Simulation summary

Ag₃RuSc₂ [P4/mmm, No. 123] by r2SCAN → ρ 8.00 g/cm3, signed distance to the hull of all other phases (positive above) 13 meV per atom, E_coh 4.18 eV atom⁻¹, D(E_F) 0.34 per eV per atom
La2InN [Cmcm] by PBEsol → ρ 7.20 g/cm3, signed distance to the hull of all other phases (positive above) 5 meV per atom, D(E_F) 0.59 per eV per atom
T′-La2PdO4 [I4/mmm] by r2SCAN → ρ 7.11 g/cm3, signed distance to the hull of all other phases (positive above) 40 meV per atom, D(E_F) 0.41 per eV per atom; vs experiment: density = 7.177 g/cm³ (powder, X-ray)
SrCa(O2)2 [C2] by r2SCAN → ρ 3.83 g/cm3, signed distance to the hull of all other phases (positive above) 18 meV per atom, E_coh 4.65 eV atom⁻¹
Ho3ScO6 [R-3] by r²SCAN+rVV10 → ρ 7.69 g/cm3, signed distance to the hull of all other phases (positive above) -7 meV per atom
CdInSbTe [R3m] by r2SCAN → ρ 5.61 g/cm3, signed distance to the hull of all other phases (positive above) 18 meV per atom, E_coh 2.46 eV atom⁻¹
HfAg₂Cs₂S₄ [C222, No. 21] by r²SCAN+rVV10 → ρ 5.11 g/cm3, signed distance to the hull of all other phases (positive above) 0 meV per atom, E_coh 4.22 eV atom⁻¹
BaNd2O4 [Pnma] by r2SCAN → ρ 6.76 g/cm3, signed distance to the hull of all other phases (positive above) -21 meV per atom
Y₂SeCl₂ [R3̄m, No. 166] by r²SCAN+D4 → ρ 4.27 g/cm3, signed distance to the hull of all other phases (positive above) 39 meV per atom, D(E_F) 0.41 per eV per atom
ZnTe [F-43m] by r2SCAN → ρ 5.58 g/cm3, signed distance to the hull of all other phases (positive above) -402 meV per atom; vs experiment: density = 5.72 g/cm³
BeZn₃S₄ [P4̄3m, No. 215] by r2SCAN → ρ 3.81 g/cm3, signed distance to the hull of all other phases (positive above) 20 meV per atom, E_coh 3.53 eV atom⁻¹
rock-salt TiN [Fm-3m] by r2SCAN → ρ 5.42 g/cm3, signed distance to the hull of all other phases (positive above) -67 meV per atom, E_coh 6.68 eV atom⁻¹, D(E_F) 0.41 per eV per atom; vs experiment: density = 5.29 g/cm³, cohesive energy = 6.62 eV per atom (NaCl type)
Bi₃AsTe₂ [C2/c, No. 15] by r²SCAN+rVV10 → ρ 8.60 g/cm3, signed distance to the hull of all other phases (positive above) 121 meV per atom, E_coh 2.67 eV atom⁻¹, D(E_F) 0.47 per eV per atom
Re₄Zr₉P [P6₃/mmc, No. 194] by r2SCAN → ρ 9.51 g/cm3, signed distance to the hull of all other phases (positive above) 20 meV per atom, E_coh 6.46 eV atom⁻¹, D(E_F) 0.99 per eV per atom
1T-PtS2 [P-3m1] by rev-vdW-DF2 → ρ 7.86 g/cm3, signed distance to the hull of all other phases (positive above) -103 meV per atom; vs experiment: density = 7.85 g/cm³ (hexagonal, 298 K)
RuNiSe₄ [P2₁/c, No. 14] by r2SCAN → ρ 7.30 g/cm3, signed distance to the hull of all other phases (positive above) 8 meV per atom, E_coh 3.93 eV atom⁻¹
Y₂RaO₂ [I4/mmm, No. 139] by r²SCAN+rVV10 → ρ 4.94 g/cm3, signed distance to the hull of all other phases (positive above) 115 meV per atom, E_coh 5.71 eV atom⁻¹, D(E_F) 0.46 per eV per atom
PtCa₂N₂ [I4/mmm, No. 139] by r2SCAN → ρ 6.27 g/cm3, signed distance to the hull of all other phases (positive above) -13 meV per atom, E_coh 4.74 eV atom⁻¹
Mn₅MgO₈ [I4̄m2, No. 119] by r²SCAN+U → ρ 4.55 g/cm3, signed distance to the hull of all other phases (positive above) 2 meV per atom
Nb₂Ta₄C₅ [C2/m, No. 12] by r2SCAN → ρ 12.15 g/cm3, signed distance to the hull of all other phases (positive above) 5 meV per atom, E_coh 8.23 eV atom⁻¹, D(E_F) 0.33 per eV per atom
Cu₂CaSi [Pnma, No. 62] by r2SCAN → ρ 4.90 g/cm3, signed distance to the hull of all other phases (positive above) 41 meV per atom, E_coh 3.94 eV atom⁻¹, D(E_F) 0.27 per eV per atom
SeF₄ [P2₁2₁2₁, No. 19] by r²SCAN+D4 → ρ 3.40 g/cm3, signed distance to the hull of all other phases (positive above) -145 meV per atom
FeCu₂F₉ [P3̄m1, No. 164] by r²SCAN+U → ρ 3.67 g/cm3, signed distance to the hull of all other phases (positive above) 32 meV per atom
Ta₄CN₃ [Pm3̄m, No. 221] by r2SCAN → ρ 15.04 g/cm3, signed distance to the hull of all other phases (positive above) 284 meV per atom, E_coh 7.63 eV atom⁻¹, D(E_F) 0.39 per eV per atom
Rh₃Sr₂Sb [R3̄m, No. 166] by r2SCAN → ρ 8.20 g/cm3, signed distance to the hull of all other phases (positive above) 22 meV per atom, E_coh 4.33 eV atom⁻¹, D(E_F) 0.51 per eV per atom
In₂Rh₃Y [P3̄m1, No. 164] by r2SCAN → ρ 9.94 g/cm3, signed distance to the hull of all other phases (positive above) 11 meV per atom, E_coh 4.92 eV atom⁻¹, D(E_F) 0.30 per eV per atom
La3Hg13 [Amm2] by PBEsol → ρ 12.70 g/cm3, signed distance to the hull of all other phases (positive above) 21 meV per atom, D(E_F) 0.54 per eV per atom
ScEr₃S₆ [P2₁/m, No. 11] by r²SCAN+rVV10 → ρ 5.75 g/cm3, signed distance to the hull of all other phases (positive above) 0 meV per atom
CuBaSb [P6₃/mmc, No. 194] by r2SCAN → ρ 6.11 g/cm3, signed distance to the hull of all other phases (positive above) -19 meV per atom, E_coh 3.67 eV atom⁻¹, D(E_F) 0.05 per eV per atom
Ge2WO5 [P21/c] by r2SCAN → ρ 5.05 g/cm3, signed distance to the hull of all other phases (positive above) 111 meV per atom, E_coh 5.48 eV atom⁻¹
MoHfSb₄ [Cm, No. 8] by LDA → ρ 9.62 g/cm3, signed distance to the hull of all other phases (positive above) 5 meV per atom, D(E_F) 0.14 per eV per atom
Bi₃NaO₄Cl₂ [Amm2, No. 38] by rev-vdW-DF2 → ρ 7.01 g/cm3, signed distance to the hull of all other phases (positive above) -5 meV per atom